| Formula | Functional | d(W-F) for the reacting bond of reactant 1 [Å] | BO_Mayer(W–F) of the reacting bond in reactant 1 | Hirshfeld charge of W in the first reactant [e] | Length of the boron–hydrogen bond that reacts in the second reactant [Å] | Mayer bond order of the reacting B-H bond in the second reactant | q_Hirshfeld(B) in reactant 2 [e] |
|---|---|---|---|---|---|---|---|
| ligand-exchange pathway from WH3F3 + BH3 to WH4F2 + BH2F in the gas phase | ωB97X-D3(BJ) | 1.82 | 1.13 | 0.69 | 1.20 | 0.98 | 0.18 |